According to r2SCAN+rVV10, CsBCl3 (Pnnm, #58) has an average net Bader charge per Cs atom of 0.88 e, an average net Bader charge per B atom of 1.35 e and an average net Bader charge per Cl atom of -0.74 e.
According to r2SCAN+U, Cu3V2F12·12H2O (P-1) has an average net Bader charge per Cu atom of 1.33 e, an average net Bader charge per V atom of 2.11 e, an average net Bader charge per O atom of -1.22 e, an average net Bader charge per H atom of 0.65 e and an average net Bader charge per F atom of -0.77 e.
At the r2SCAN+rVV10 level, C12H11BrN2O (P-1, #2) shows an average net Bader charge per C atom of 0.26 e, an average net Bader charge per H atom of 0.07 e, an average net Bader charge per O atom of -1.26 e, an average net Bader charge per N atom of -1.28 e and an average net Bader charge per Br atom of -0.10 e.
According to r2SCAN+rVV10, Sc(NH3)Br3 (P-1, #2) has an average net Bader charge per Sc atom of 1.96 e, an average net Bader charge per N atom of -1.25 e, an average net Bader charge per H atom of 0.43 e and an average net Bader charge per Br atom of -0.67 e.
According to DFT (r2SCAN), La3Pd4In2 (C2/m, #12) has an average net Bader charge per La atom of 1.44 e, an average net Bader charge per Pd atom of -1.02 e and an average net Bader charge per In atom of -0.11 e.
At the DFT (r2SCAN) level, Ti2Co2Au (P4/mbm) shows an average net Bader charge per Ti atom of 1.39 e, an average net Bader charge per Co atom of -0.91 e and an average net Bader charge per Au atom of -0.95 e.
At the r2SCAN+rVV10 level, Ba2CoIr (R3m, #160) shows an average net Bader charge per Ba atom of 0.86 e, an average net Bader charge per Co atom of -0.17 e and an average net Bader charge per Ir atom of -1.45 e.
At the r2SCAN+rVV10 level, CsRbSnTeS2 (C2/m, #12) shows an average net Bader charge per Cs atom of 0.81 e, an average net Bader charge per Rb atom of 0.81 e, an average net Bader charge per Sn atom of 1.33 e, an average net Bader charge per Te atom of -0.82 e and an average net Bader charge per S atom of -1.06 e.
At the DFT (r2SCAN) level, NiCu5Zn2 (P4/mmm, #123) shows an average net Bader charge per Ni atom of -0.16 e, an average net Bader charge per Cu atom of -0.07 e and an average net Bader charge per Zn atom of 0.25 e.
According to r2SCAN+rVV10, C14H10ClN3S2 (P2_1, #4) has an average net Bader charge per C atom of 0.20 e, an average net Bader charge per H atom of 0.09 e, an average net Bader charge per N atom of -1.29 e, an average net Bader charge per S atom of 0.20 e and an average net Bader charge per Cl atom of -0.25 e.
At the DFT (r2SCAN) level, Cr5Fe (Cmmm) shows an average net Bader charge per Cr atom of 0.12 e and an average net Bader charge per Fe atom of -0.58 e.
According to DFT (r2SCAN), C15 NbCr2 (Fd-3m) has an average net Bader charge per Nb atom of 0.79 e and an average net Bader charge per Cr atom of -0.40 e.
At the r2SCAN+rVV10 level, Na3AlTe3 (P2_1/c, #14) shows an average net Bader charge per Na atom of 0.85 e, an average net Bader charge per Al atom of 2.00 e and an average net Bader charge per Te atom of -1.52 e.
According to DFT (r2SCAN), ScTiZn2 (P4/mmm, #123) has an average net Bader charge per Sc atom of 1.43 e, an average net Bader charge per Ti atom of 1.02 e and an average net Bader charge per Zn atom of -1.22 e.
According to DFT (r2SCAN), Ba2Pd4AgIn3 (P-4m2, #115) has an average net Bader charge per Ba atom of 1.30 e, an average net Bader charge per Pd atom of -0.80 e, an average net Bader charge per Ag atom of -0.22 e and an average net Bader charge per In atom of 0.27 e.
At the r2SCAN+rVV10 level, K3CeU2Te6 (C2/m, #12) shows an average net Bader charge per K atom of 0.79 e, an average net Bader charge per Ce atom of 1.70 e, an average net Bader charge per U atom of 1.73 e and an average net Bader charge per Te atom of -1.26 e.
According to r2SCAN+rVV10, Tb5Br8 (C2/m, #12) has an average net Bader charge per Tb atom of 1.20 e and an average net Bader charge per Br atom of -0.75 e.
According to r2SCAN+U, Ba4Cr2WMoO12 (R-3m) has an average net Bader charge per Ba atom of 1.58 e, an average net Bader charge per Cr atom of 1.89 e, an average net Bader charge per W atom of 3.12 e, an average net Bader charge per Mo atom of 2.31 e and an average net Bader charge per O atom of -1.29 e.
According to r2SCAN+rVV10, C5H8N4OS (P21/c) has an average net Bader charge per C atom of 0.57 e, an average net Bader charge per H atom of 0.33 e, an average net Bader charge per O atom of -1.27 e, an average net Bader charge per N atom of -1.09 e and an average net Bader charge per S atom of 0.18 e.
According to DFT (r2SCAN), ZnBeS2 (I-42d, #122) has an average net Bader charge per Zn atom of 0.96 e, an average net Bader charge per Be atom of 1.68 e and an average net Bader charge per S atom of -1.32 e.
At the DFT (r2SCAN) level, NiRh4Ir7 (P-1, #2) shows an average net Bader charge per Ni atom of 0.41 e, an average net Bader charge per Rh atom of 0.07 e and an average net Bader charge per Ir atom of -0.10 e.
At the r2SCAN+rVV10 level, C12H20Cl2PdS2 (P-1, #2) shows an average net Bader charge per Pd atom of 0.52 e, an average net Bader charge per C atom of -0.02 e, an average net Bader charge per H atom of 0.04 e, an average net Bader charge per S atom of 0.04 e and an average net Bader charge per Cl atom of -0.56 e.
According to DFT (r2SCAN), YFeNiGe2 (I-4m2) has an average net Bader charge per Y atom of 1.73 e, an average net Bader charge per Fe atom of 0.07 e, an average net Bader charge per Ni atom of -0.39 e and an average net Bader charge per Ge atom of -0.71 e.
At the r2SCAN+rVV10 level, Cs2Rb3Cl5 (C2/m) shows an average net Bader charge per Cs atom of 0.86 e, an average net Bader charge per Rb atom of 0.85 e and an average net Bader charge per Cl atom of -0.85 e.
At the r2SCAN+rVV10 level, Bi2MnSe4 (Fd-3m, #227) shows an average net Bader charge per Bi atom of 1.19 e, an average net Bader charge per Mn atom of 1.15 e and an average net Bader charge per Se atom of -0.88 e.
According to r2SCAN+rVV10, LiPaZrSe4 (Imma) has an average net Bader charge per Li atom of 0.89 e, an average net Bader charge per Pa atom of 2.06 e, an average net Bader charge per Zr atom of 1.87 e and an average net Bader charge per Se atom of -1.20 e.
At the DFT (r2SCAN) level, NbPtCuZn (F-43m, #216) shows an average net Bader charge per Nb atom of 1.38 e, an average net Bader charge per Pt atom of -1.46 e, an average net Bader charge per Cu atom of -0.21 e and an average net Bader charge per Zn atom of 0.30 e.
At the DFT (r2SCAN) level, ThZrN2Te (P2_1/m, #11) shows an average net Bader charge per Th atom of 2.37 e, an average net Bader charge per Zr atom of 2.27 e, an average net Bader charge per N atom of -1.72 e and an average net Bader charge per Te atom of -1.21 e.
According to DFT (r2SCAN), Eu(BH4)2 (Pbcn, #60) has an average net Bader charge per Eu atom of 1.60 e, an average net Bader charge per B atom of 1.77 e and an average net Bader charge per H atom of -0.64 e.
At the DFT (r2SCAN) level, Ni3In (P63/mmc) shows an average net Bader charge per Ni atom of -0.17 e and an average net Bader charge per In atom of 0.51 e.
At the DFT (r2SCAN) level, BaOsO5 (Imm2, #44) shows an average net Bader charge per Ba atom of 1.72 e, an average net Bader charge per Os atom of 2.91 e and an average net Bader charge per O atom of -0.93 e.
At the r2SCAN+rVV10 level, K3As (P6_3/mmc, #194) shows an average net Bader charge per K atom of 0.69 e and an average net Bader charge per As atom of -2.08 e.